First-principles data

boundary diffusion of Si in fcc Rh along the Σ11 (113)[1-10] symmetric tilt boundary by DFT-PBEsol (remark: the same calculation in r2SCAN missed its lab check) -> solute segregation energy from the preferred site in bulk rhodium (negative for binding) -0.31 eV